Simulation summary

gas-phase ion-pair formation e⁻ + SiI(NMe2)2 → SiI(NMe2)⁻ + NMe2⁺ (rearranged) + e⁻ | r²SCAN-D4//ωB97X-D3(BJ) (remark: not checked against measurements) | thermochemical threshold energy at 0 K: 7.21 eV
Si diffusion along the coincidence interface of Mo(001) with TiN(001), 8:9 heterointerface supercell, azimuthal angle 45°, misfit strain of -0.7% and -0.7% accommodated in TiN | RPBE (remark: the same calculation in r2SCAN missed its lab check; an idealized interface) | energy of the substitutional Si above the most stable state of Si there: 0.00 eV | energy of the pair of substitutional Si and a vacancy on Mo sites above the most stable state of Si there: 0.66 eV | energy of the Si interstitial or interstitialcy above the most stable state of Si there: 1.54 eV
unsaturated bond on a Si atom bonded to three O atoms, close to the interface of SiO2 on Si0.75Ge0.25(001) strained to match Si, 3.6 Å into the amorphous SiO2 from interface 2, total charge 0, reaction: Si-H + NH3 → Si-NH2 + H2 | r²SCAN (remark: one path at one site in one model; the reactants have a lower arrangement; not checked against measurements) | energy of the initial state relative to the neutral passivated site alone and NH3 in the gas: -0.01 eV
gas-phase protolytic ligand exchange between In(CH3)3 and (CH3)3CNH2 forming In((CH3)3CNH)(CH3)2 and CH4 | PW6B95-D3(BJ)//ωB97X-D3(BJ) (remark: the same calculation in ωB97M-V missed its lab check on activation energies) | activation enthalpy at 298 K (from separated reactants, singlet path): 65.5 kJ/mol
ferroelectric orthorhombic HfO2, complex of interstitial H and Sc incorporated on the Hf sublattice, most stable geometry for each charge state | HSE06 (remark: not checked against measurements) | transition level above valence band (0/-2): 4.29 eV | pressure coefficient of the transition level's height above the valence band (0/-2): 9 meV/GPa | pressure coefficient of the transition level's depth below the conduction band (0/-2): 0 meV/GPa
amorphous In-Ga-Zn-O (In:Ga:Zn = 2:1:2), Zn atom (bonded to 4 O; 3.69 Å from the defect) (the higher in coupling of 2 such) at an O vacancy (charge 0; the missing O was bonded to 1 In and 3 Zn; nearest metals Zn at 1.5 Å, In at 1.9 Å, Zn at 2.3 Å, Zn at 2.5 Å and Zn at 3.7 Å) | r²SCAN (remark: such values missed their lab check; a learned potential made the glass) | quadrupole coupling C_Q of ⁶⁷Zn: 11.9 MHz | field-gradient asymmetry η: 0.59
amorphous In-Ga-Zn-O (In:Ga:Zn = 10:1:1), O atom (bonded to 3 In and 1 Ga at 1.86 to 2.61 Å), no defects, quench #5 | r²SCAN (remark: such values missed their lab check; a learned potential made the glass) | quadrupole coupling C_Q of ¹⁷O: 2.57 MHz | field-gradient asymmetry η: 0.59
Mo2 cluster adsorbed on the clean (-111) surface of monoclinic ZrO2 | r²SCAN+rVV10 (remark: this method missed its lab check; reactions weren't searched for, so a lower one may exist) | energy of a form that breaks surface bonds, relative to the lowest intact form: 0.05 eV
amorphous In-Ga-Zn oxide (In:Ga:Zn = 1:3:6), Zn atom (bonded to 5 O; 3.48 Å from the defect) at interstitial H (charge +1; as a hydroxyl; nearest metals Ga at 2.5 Å, Zn at 2.6 Å, In at 3.0 Å, Zn at 3.0 Å and Zn at 3.1 Å) | LAK on r²SCAN geometries (remark: such values missed their lab check; a learned potential made the glass) | quadrupole coupling C_Q of ⁶⁷Zn: 19.1 MHz
bare Cu(111), C atom (bonded to 2 H, C and Zn; one of 2 alike) of intact adsorbed ZnEt2, coverage 0.67 per nm² | r²SCAN+rVV10 (remark: at best metastable, as a reacted form is lower) | bond length C-H: 1.10 Å | bond length C-C: 1.52 Å | bond length C-Zn: 1.99 Å | height above the adsorbate-free surface's top heavy atom: 2.9 Å
the reactant complex of the gas-phase oxidative addition RhCl3 + HF → RhHCl3F, singlet | ωB97X-D3(BJ) (remark: a ground state's spin is unsure) | entropy at 298 K and 1 bar relative to the separated reactants: -121.0 J/(mol K)
amorphous oxide of Ga and Zn in the atomic ratio 1:1, Ga atom (bonded to 4 O; 3.36 Å from the defect) at interstitial H (charge -1; as a hydroxyl; nearest metals Ga at 2.5 Å, Zn at 2.6 Å, Zn at 2.8 Å, Zn at 2.8 Å and Ga at 3.1 Å) | HSE06 on r²SCAN geometries (remark: such values missed their lab check; a learned potential made the glass; metals trap two of the electrons; includes a lasting rearrangement of the glass) | quadrupole coupling C_Q of ⁷¹Ga: -12.8 MHz
otherwise H-covered diamond(111), reaction Br* + H* → HBr(g) (recombinative desorption) at two neighbouring top atoms (C-Br and C-H), calculated in a cell of 0.88 square nanometers | r²SCAN+rVV10 (remark: not checked against measurements; a structure isn't fully relaxed) | reaction energy (to the separated products): 3.58 eV
gas-phase dissociative electron attachment e⁻ + TiPh(OMe)3 → TiPh(OMe)2 + OCH3⁻ | r²SCAN-D4//ωB97X-D3(BJ) (remark: not checked against measurements) | thermochemical threshold energy at 0 K: 2.96 eV
SrTiO3 in the amorphous state, reaction Ti-O + H2 → Ti-H + H-O of one molecule with one Ti-O bond, at one 1.8 Å bond picked as typical, with the attacked Ti bonded to 4 O, and the leaving O to 1 Ti and 4 Sr at angles of 83°, 86°, 106° and 120° to the bond, with the molecule beside it, before it reacts | r²SCAN+rVV10 (remark: a learned potential made the glass) | Bader charge of the attacked Ti: 2.15 e | Bader charge of the leaving O: -1.31 e | Bader charge of the molecule's attacking H: 0.00 e | Bader charge of the transferred H: -0.02 e
β-Si3N4(0001) (6.0 NH2/nm², 6.0 NH/nm²), O atom (in Cl2OV; bonded to V) of the adsorbed product of the step N-H* + VOCl3 → N-VOCl2* + HCl, at a coverage of 0.67/nm² | r²SCAN ΔSCF on r²SCAN+rVV10 geometries (remark: not checked against measurements; the product may have lower forms) | initial-state part of the O 1s shift (relative to O bonded to V in gaseous VOCl3): -1.94 eV
adsorbate-free HfN(100), recoil ejection of Hf from the surface, hafnium at a depth of 0.14 Å from the slab's highest atom, attached through 5 Hf–N bonds, recoiling perpendicularly outward, 0 K, 0.82 nm² cell | r²SCAN molecular dynamics (remark: not checked against measurements) | threshold recoil energy: 10.0 eV | ratio of the threshold recoil energy to the frozen-atom removal energy: 1.06
formation of PtH(CH3)2(OH)(CO)2 from Pt(CH3)2(CO)2 and H2O by gas-phase oxidative addition | ωB97X-D3(BJ) (remark: the path may end in a higher isomer of the product) | Hirshfeld charge on the Pt in the product: 0.45 e
amorphous oxide of In and Zn in the atomic ratio 1:5, O atom (bonded to 2 In and 2 Zn; 3.90 Å from the defect) at interstitial H (charge +1; as a hydroxyl; nearest metals Zn at 2.4 Å, Zn at 2.4 Å, Zn at 2.5 Å, In at 2.7 Å and Zn at 2.7 Å) | LAK on r²SCAN geometries (remark: such values missed their lab check; a learned potential made the glass) | quadrupole coupling C_Q of ¹⁷O: 4.47 MHz
amorphous In-Ga-Zn-O (In:Ga:Zn = 5:1:6), In atom (bonded to 5 O and 1 H; to 5 O without the defect; 2.19 Å from the defect) at an O vacancy holding one H (charge -1; as H on metal; the missing O was bonded to 3 In and 1 Ga; nearest metals In at 2.2 Å, In at 2.6 Å, Ga at 2.7 Å, In at 2.8 Å and In at 3.3 Å) | LAK on r²SCAN geometries (remark: such values missed their lab check, which had only other elements; a learned potential made the glass; it may ionize in a larger cell; metals trap two of the electrons, and in HSE06 such forms are almost never as stable as charge +1) | quadrupole coupling C_Q of ¹¹⁵In: 212 MHz
single copper adatom on silver (111) subjected to 3% in-plane biaxial compression | RPBE (remark: the same calculation in r2SCAN+rVV10 missed its lab check on metal adatoms) | adsorption energy from the free atom (negative if bound): -1.831 eV
amorphous In-Zn oxide (In:Zn = 1:1), O atom (bonded to 4 In; 3.69 Å from the defect) at an O vacancy holding two H (charge +2; as one H on metal and a hydroxyl; the missing O was bonded to 2 In and 2 Zn; nearest metals Zn at 1.9 Å, In at 2.1 Å, Zn at 2.6 Å, In at 3.0 Å and In at 3.6 Å) | r²SCAN (remark: such values missed their lab check; a learned potential made the glass) | quadrupole coupling C_Q of ¹⁷O: -2.50 MHz | field-gradient asymmetry η: 0.82
NH3* → NH2* + H* on Ru(10-15) at a DMPD precoverage of 1.2 nm⁻², 1.69 nm² cell, dmpd: 2,4-dimethylpentadienyl | harmonic transition-state theory on r²SCAN+rVV10//rev-vdW-DF2 (remark: the same calculation in rev-vdW-DF2 missed its lab check on clean surfaces' barriers) | log10 of the forward rate constant in s⁻¹ (200 °C): 4.6 | log10 of the forward rate constant in s⁻¹ (300 °C): 6.0 | log10 of the forward rate constant in s⁻¹ (400 °C): 6.9 | log10 of the backward rate constant in s⁻¹ (300 °C, per site at unit coverages): 0.6
Hf-doped BaZrO3 perovskite (6 Hf replacing Zr per 8 f.u.), one quasi-random cell, stress-free, space group Pmma, pseudocubic axes a ≤ b ≤ c, single domain at 0 K and fixed strain | LDA (remark: not checked against measurements; its symmetry isn't settled) | permittivity between fields of ±1 MV/cm (along a): 42.3 | polarization induced by 1 MV/cm (along a): 3.66 μC/cm² | energy density stored at 1 MV/cm (along a): 1.81 J/cm³